DFT results

Mn6N5 (manganese nitride) (C2/m) by r2SCAN → bulk modulus 155 GPa
Mo16FeNi31 (Fmm2) by r2SCAN → bulk modulus 253 GPa